Calculated properties

The reaction Si-Si + H2S → Si-SH + H-Si of one molecule with one Si-Si bond in amorphous hydrogenated silicon carbide (a-SiC:H) containing 42 at.% hydrogen (Si<sub>40</sub>C<sub>44</sub>H<sub>60</sub> model) (at one 2.39 Å bond picked for a low product, with the attacked Si bonded to 2 C and 2 Si, and the leaving Si to 1 H, 2 C and 1 Si at angles of 98°, 116° and 116° to the bond) was studied in r²SCAN+rVV10 (remark: the glass is a bond-switching model; other bonds change too), where its zero-point correction to the transition-state energy (relative to the free gas and the empty glass) equals -0.02 eV.